Formula & System & Method & Remark & Result \\
\hline
wurtzite-type CoO(0001) surface with a bridging OH coverage of 5.7 nm⁻² (model of the native oxide of Co) & reaction Ru(EtCp)2 → C14H17Ru* + H* (by C-H scission; Ru(EtCp)2 = bis(ethylcyclopentadienyl)ruthenium) at a full inhibitor layer of butanethiol (bound by BuSH + OH* → C4H9S* + H2O; 5.7 per nm²), slab cell with a surface area of 1.40 nm² & r2SCAN+rVV10 & not checked against measurements; from a constrained structure, not a true saddle & E_TS relative to the separated reactants 6.00 eV; reaction barrier from the adsorbed state 6.52 eV; shift of the transition-state energy by the inhibitor, inhibited less uninhibited surface, each at its best site 5.90 eV \\
bare Ru(0001) & reaction HfCl4 → HfCl3* + Cl* at a full inhibitor layer of bis(dimethylamino)dimethylsilane (bound by SiMe2(NMe2)2 → SiC6H17N2* + ½ H2; 1.9 per nm²), less one molecule per cell,, 1.57 nm² cell & optB88-vdW//r2SCAN+rVV10 & not checked against measurements & E_TS relative to the separated reactants -2.45 eV; reaction barrier from the adsorbed state 0.26 eV; shift of the transition-state energy by the inhibitor, inhibited less uninhibited surface, each at its best site -0.21 eV; reaction energy with the products still adsorbed, referenced to the separated reactants -2.54 eV \\
amorphous SiO2 with 4.1 OH/nm² & reaction O-H* + Ru(dmpd)2 → O-Ru(dmpd)* + Hdmpd (Ru(dmpd)2 = bis(2,4-dimethylpentadienyl)ruthenium) at a full inhibitor layer of acetic acid (bound by AcOH + OH* → C2H3O2* + H2O; 3.4 per nm²), slab cell with a surface area of 1.45 nm² & ωB97M-V//r2SCAN+rVV10 & not checked against measurements; from a constrained structure, not a true saddle; one patch of a glass that a learned potential made; the slab has a lower form & E_TS relative to the separated reactants 0.57 eV; reaction barrier from the adsorbed state 1.44 eV; shift of the transition-state energy by the inhibitor, inhibited less uninhibited surface, each at its best site 0.44 eV \\
amorphous Al2O3 with 7.2 OH/nm² & reaction [C5H7O2]* + Mo(MeCp)(CO)2(NO) → [C5H7O2]Mo(MeCp)(CO)(NO)* + CO (Mo(MeCp)(CO)2(NO) = dicarbonyl(methylcyclopentadienyl)(nitrosyl)molybdenum) at a full inhibitor layer of acetylacetone (enol) (bound by Hacac + OH* → C5H7O2* + H2O; 3.6 per nm²), less one molecule per cell,, slab cell with a surface area of 1.11 nm² & rev-vdW-DF2//r2SCAN+rVV10 & not checked against measurements; an unconfirmed saddle; one patch of a glass that a learned potential made; the slab has a lower form & E_TS relative to the separated reactants 2.10 eV; reaction barrier from the adsorbed state 2.68 eV \\
clean W(110) surface & reaction Mo(NtBu)2(NMe2)2 → Mo(NtBu)2(NMe2)* + NMe2* (Mo(NtBu)2(NMe2)2 = bis(tert-butylimido)bis(dimethylamido)molybdenum) at a full inhibitor layer of butylphosphonic acid (bound by BuPO3H2 → PC4H10O3* + ½ H2; 5.4 per nm²), less one molecule per cell,, slab cell with a surface area of 1.48 nm² & optB88-vdW//r2SCAN+rVV10 & not checked against measurements; from a constrained structure, not a true saddle; its electronic state is in doubt; the inhibitors move aside, over an unknown barrier; the reference layer relaxed to a lower form & E_TS relative to the separated reactants 8.45 eV; reaction barrier from the adsorbed state 9.38 eV; shift of the transition-state energy by the inhibitor, inhibited less uninhibited surface, each at its best site 13.24 eV \\
amorphous SiOₓ with x = 1.75 (modelled as Si40O70) & reaction Si-O + NH3 → Si-NH2 + H-O of one molecule with one Si-O bond, at one 1.63 Å bond picked as typical, with the attacked Si bonded to 3 O and 1 Si, and the leaving O to 2 Si at an angle of 144° to the bond & r2SCAN on r2SCAN+rVV10 geometries & barely checked against measurements; the glass is a bond-switching model; probably about 0.2 eV too low, to judge by coupled cluster on molecules & E_TS (vs. free gas + empty glass) 2.31 eV; barrier height from the molecule's lowest-energy configuration adjacent to the bond 2.64 eV \\
bare C54-TiSi2(001) & reaction MoOF4 → MoF4* + O* (with further changes of bonds), 1.57 nm² cell & RPBE//r2SCAN+rVV10 & r2SCAN+rVV10 missed its lab check on barriers; a higher saddle may lie on the way; a lower path may exist; its electronic state is in doubt; other bonds change too; the slab has a lower form & E_TS relative to the separated reactants -2.53 eV; greatest barrier out of a local minimum on the reaction path 0.12 eV \\
a-Si3N4 with 4.3 NH2/nm² and 4.3 NH/nm² & reaction N-[C4H8O]* + HfI4 → N-HfI3* + [C4H8O]I* at a full inhibitor layer of butanal (bound by butanal → C4H8O*; 0.9 per nm²), slab cell with a surface area of 1.16 nm² & r2SCAN+rVV10 & not checked against measurements; an unconfirmed saddle; its edge-sharing tetrahedra may be unusually reactive; one patch of a glass that a learned potential made; the slab has a lower form & E_TS relative to the separated reactants -0.65 eV; reaction barrier from the adsorbed state 1.11 eV \\
amorphous HfO2 with 6.7 OH per nm² & reaction Ru(tmm)(CO)3 → Ru(tmm)(CO)2* + CO (Ru(tmm)(CO)3 = tricarbonyl(trimethylenemethane)ruthenium) at a full inhibitor layer of aniline (bound by aniline + OH* → C6H6N* + H2O; 4.2 per nm²), 1.19 nm² cell & r2SCAN+rVV10 & not checked against measurements; a surface atom is drawn up, over an unknown barrier; from a constrained structure, not a true saddle; one patch of a glass that a learned potential made & E_TS relative to the separated reactants 3.02 eV; reaction barrier from the adsorbed state 3.51 eV; shift of the transition-state energy by the inhibitor, inhibited less uninhibited surface, each at its best site 2.31 eV \\
bare Mo(110) & reaction GaMe3 → GaMe2* + Me* (GaMe3 = trimethylgallium) at a full inhibitor layer of butanethiol (bound by BuSH → C4H9S* + ½ H2; 5.9 per nm²), less one molecule per cell,, 1.54 nm² cell & rev-vdW-DF2//r2SCAN+rVV10 & not checked against measurements; the top may be a constrained point on the way into the layer & E_TS relative to the separated reactants 0.39 eV \\
phosphosilicate glass with one P to eight Si (modelled as Si32P4O74) & reaction P-O + H2 → P-H + H-O of one molecule with one P-O bond, at one 1.59 Å bond picked as typical, with the attacked P bonded to 4 O, and the leaving O to 2 P at an angle of 133° to the bond & r2SCAN+rVV10 & barely checked against measurements; the glass is a bond-switching model; probably about 0.2 eV too low, to judge by coupled cluster on molecules; the highest of 2 saddles; the H passes by way of another atom; a higher saddle may lie on the way & E_TS (vs. free gas + empty glass) 2.35 eV; barrier height from the molecule's lowest-energy configuration adjacent to the bond 2.44 eV \\
clean Cu(111) surface & reaction MoO2Cl2 → MoO2Cl* + Cl* at a full inhibitor layer of 3-hexyne (bound by hexyne → C6H9* + ½ H2; 2.7 per nm²), slab cell with a surface area of 1.48 nm² & optB88-vdW//r2SCAN+rVV10 & not checked against measurements & E_TS relative to the separated reactants -0.95 eV; shift of the transition-state energy by the inhibitor, inhibited less uninhibited surface, each at its best site -0.15 eV; reaction energy with the products still adsorbed, referenced to the separated reactants -0.93 eV \\
TiN (100), bare & reaction [C6H6N]* + TiCl4 → Cl* + [C6H6N]TiCl3 at a full inhibitor layer of aniline (bound by aniline → C6H6N* + ½ H2; 4.5 per nm²), slab cell with a surface area of 1.78 nm² & rev-vdW-DF2//r2SCAN+rVV10 & not checked against measurements; from a constrained structure, not a true saddle; the true top may be higher & E_TS relative to the separated reactants 2.33 eV \\
hydroxylated m-ZrO2(-111) with 4.5 × 10¹⁴ bridging OH/cm² & reaction O-H* + MoCl5 → O-MoCl4* + HCl at a full inhibitor layer of butanethiol (bound by BuSH + OH* → C4H9S* + H2O; 3.0 per nm²), less one molecule per cell,, slab cell with a surface area of 1.33 nm² & r2SCAN+rVV10 & not checked against measurements; from a constrained structure, not a true saddle; the true top may be higher & E_TS relative to the separated reactants -0.70 eV; reaction barrier from the adsorbed state 1.59 eV; shift of the transition-state energy by the inhibitor, inhibited less uninhibited surface, each at its best site 1.39 eV \\
hydrogenated amorphous silicon carbide (SiC:H) with 42% H (modelled as Si40C44H60) & reaction Si-CH3 + HF → Si-F + CH4 of one molecule with one Si-CH3 bond, at one 1.88 Å bond picked as typical, with the attacked Si bonded to 4 C, and the leaving C to 3 H and 1 Si at angles of 106°, 108° and 120° to the bond & rev-vdW-DF2 on r2SCAN+rVV10 geometries & barely checked against measurements; the glass is a bond-switching model; probably about 0.2 eV too low, to judge by coupled cluster on molecules & E_TS (vs. free gas + empty glass) 1.58 eV; barrier height from the molecule's lowest-energy configuration adjacent to the bond 1.85 eV \\
amorphous RuO2 film on Ru(0001) bearing 3.8 OH/nm² (model of the native oxide on Ru) & reaction O-H* + Ru(tmm)(CO)3 → O-Ru(CO)3(tmm·H)* (Ru(tmm)(CO)3 = tricarbonyl(trimethylenemethane)ruthenium), slab cell with a surface area of 1.57 nm² & optB88-vdW//r2SCAN+rVV10 & r2SCAN+rVV10 missed its lab check on barriers; a lower path may exist; its electronic state is in doubt; one patch of a glass that a learned potential made & E_TS relative to the separated reactants -0.19 eV \\
Mo native oxide, modeled as a-MoO3 with 4.1 OH/nm² & reaction [C4H9O3P]H* + MoO2Cl2 → [C4H9O3P]MoO2Cl* + HCl at a full inhibitor layer of butylphosphonic acid (bound by BuPO3H2 + OH* → PC4H10O3* + H2O; 3.4 per nm²), less one molecule per cell,, slab cell with a surface area of 1.46 nm² & HSE06-D3(BJ)//r2SCAN+rVV10 & not checked against measurements; a structure isn't fully relaxed; from a constrained structure, not a true saddle; one patch of a glass that a learned potential made; the reference layer relaxed to a lower form & E_TS relative to the separated reactants -0.08 eV; reaction barrier from the adsorbed state 0.74 eV \\
amorphous TiO2 with 4.1 OH/nm² & reaction O-[C6H11]* + Hf(NMe2)4 → O-Hf(NMe2)3* + [C6H11]NMe2 (Hf(NMe2)4 = tetrakis(dimethylamido)hafnium) at a full inhibitor layer of 3-hexyne (bound by hexyne + H* → C6H11*; 2.7 per nm²), slab cell with a surface area of 1.46 nm² & rev-vdW-DF2//r2SCAN+rVV10 & not checked against measurements; one patch of a glass that a learned potential made & E_TS relative to the separated reactants 0.41 eV; reaction barrier from the adsorbed state 0.94 eV; reaction energy with the products still adsorbed, referenced to the separated reactants -1.34 eV; reaction energy between isolated reactants and isolated products -1.09 eV \\
amorphous Ta2O5 with 4.7 OH per nm² & reaction O-H* + HfCl4 → O-HfCl3* + HCl at a full inhibitor layer of bis(dimethylamino)dimethylsilane (bound by SiMe2(NMe2)2 + H* → SiC4H12N* + C2H7N; 3.1 per nm²), less one molecule per cell,, 1.27 nm² cell & ωB97M-V//r2SCAN+rVV10 & not checked against measurements; one patch of a glass that a learned potential made; other bonds change too; the slab has a lower form & E_TS relative to the separated reactants -0.36 eV; shift of the transition-state energy by the inhibitor, inhibited less uninhibited surface, each at its best site 1.01 eV; reaction energy between isolated reactants and isolated products -0.33 eV \\